Computed values

According to DFT-LDA, In2Ga2P3As [Pmm2, #25] (uniaxially strained by +1% along [100]) has an atomic volume of 23 Å^3/atom.
According to DFT-LDA, SnGeSTe [R3m, #160] has an atomic volume of 25 Å^3/atom.